Calculated properties

Formula	Case	Method	Remark	Computed mean energy of the majority-spin Sb p level in the gap (above the valence band edge) [eV]	Computed bottom of the majority-spin Sb p level in the gap (above the valence band edge) [eV]	Computed top of the majority-spin Sb p level in the gap (above the valence band edge) [eV]	Occupied fraction of the majority-spin Sb p-derived defect level in the energy gap [%]	Share on Sb of the majority-spin Sb p level in the gap [%]
4H-SiC (P63mc) with Sb on 6.25% of the C sites (3.0×10²¹ cm⁻³)	periodic array of neutral dopants, site beside 4 Si (hexagonal), at the undoped r2SCAN lattice, site symmetry 3m, no spin-orbit coupling	TASK on r2SCAN geometries	not checked against measurements; another form is close in energy, and other methods may prefer it; the valence band edge is ill-defined	1.14	0.60	1.89	100	42